First-principles data

Formula, Space group, Case, Method, Remark, Defect formation energy [eV]
GaTe, -, "neutral Te-on-Ga antisite in a sheet, 36-atom cell, Ga-rich", PET-OMat-S (machine-learned potential), -, 2.72
TiTaSi4, F222, "neutral Ti-on-Ta antisite, 36-atom cell, from the pure elements", r2SCAN meta-GGA, -, -0.29
ordered Ga0.5Al0.5Sb, C2/m, "neutral aluminum-site vacancy (V_Al), pure-element reservoirs, 32-atom supercell", MACE-MPA-0 (machine-learned potential), -, 0.26
β-Nb2N, P-31m, "neutral N vacancy (site 1 of 2), 27-atom cell, Nb-rich", DFT (PBE), doubtful: it includes the strain energy of another functional's geometry, 0.41
InSc5N6, P2/m, "neutral nitrogen-site vacancy (V_N) (site 4 of 4), pure-element reservoirs, 24-atom supercell", DFT (PBE), -, 3.64
2H-SiC, P63mc, "neutral H interstitial, 48-atom cell, C-rich", PBEsol+D3, doubtful: it includes the strain energy of another functional's geometry, 2.58
Nb2CN, P3m1, "neutral hydrogen interstitial defect (H_i), pure-element reservoirs, 36-atom supercell", PET-OMAD-S (machine-learned potential), -, -0.18
Al2Ga2GeO8, C2/m, "neutral oxygen-site vacancy (V_O) (next to 2 Al and 1 Ge), pure-element reservoirs, 39-atom supercell", r2SCAN meta-GGA, -, 5.63
In4GaP5, Cm, "neutral In interstitial, 30-atom cell, from the pure elements", PET-OMat-S (machine-learned potential), -, 2.65
Al2Ga3InN6, P3m1, "neutral aluminum-on-gallium antisite defect (Al_Ga) (site 1 of 3), pure-element reservoirs, 36-atom supercell", PET-MAD-S 1.6+D3(BJ) (machine-learned potential), -, -1.88
spinel cobalt(II) chromite, Fd-3m, "neutral cobalt-site vacancy (V_Co), pure-element reservoirs, 28-atom supercell", r2SCAN meta-GGA, doubtful, 3.05
Si3Ge3N8, Pm, "neutral Si-on-Ge antisite (site 2 of 3), 28-atom cell, from the pure elements", DFT (PBEsol), doubtful: it includes the strain energy of another functional's geometry, -2.66
half-Heusler BiNiY, -, "neutral boron interstitial defect (B_i), pure-element reservoirs, 24-atom supercell", DFT (PBE), doubtful: it includes the strain energy of another functional's geometry, 3.49
Pb4Ru4O13, I-4m2, "neutral lead-site vacancy (V_Pb), pure-element reservoirs, 42-atom supercell", DFT (PBE), doubtful: it includes the strain energy of another functional's geometry, 1.71
Al6P3As2Sb, C2, "neutral P-on-As antisite, 36-atom cell, from the pure elements", MACE-MPA-0 (machine-learned potential), -, -0.32
ordered Sn0.25Si0.75, Cmcm, "neutral fluorine interstitial defect (F_i), Si-rich environment, 32 atoms per supercell", PET-MAD-S 1.6 (machine-learned potential), -, -2.28
Al2W3HfC2, P3m1, "neutral hafnium-on-tungsten antisite defect (Hf_W) (site 3 of 3), pure-element reservoirs, 32-atom supercell", PET-MAD-S 1.6 (machine-learned potential), -, -2.08
ordered Hf0.2Ti0.8N, C2/m, "neutral nitrogen-site vacancy (V_N) (next to 2 Hf and 4 Ti), pure-element reservoirs, 30-atom supercell", DFT (PBEsol), -, 3.16
InSc2N3, I4/mmm, "neutral scandium-site vacancy (V_Sc), pure-element reservoirs, 30-atom supercell", SevenNet-0+D3(BJ) (machine-learned potential), -, 7.50
CrTiZrN3, P3m1, "neutral Ti-on-Cr antisite, 24-atom cell, from the pure elements", DFT (PBE), -, -2.39
SnTiZr2S8, C2/m, "neutral sulfur-site vacancy (V_S) (next to 1 Sn and 2 Zr), pure-element reservoirs, 24-atom supercell", DFT-LDA, doubtful: it includes the strain energy of another functional's geometry, 1.57
Ti5Si3C, P6_3/mcm, "neutral carbon-on-silicon antisite defect (C_Si), pure-element reservoirs, 36-atom supercell", DFT (PBEsol), -, 2.22
ordered AlSe0.5S0.5, -, "neutral selenium-site vacancy (V_Se) in a sheet, pure-element reservoirs, 36-atom supercell", DFT (PBE), doubtful: it includes the strain energy of another functional's geometry, 2.63
NiRu, R-3m, "neutral nickel-site vacancy (V_Ni), Ni-rich environment, 32 atoms per supercell", r2SCAN meta-GGA, -, 1.81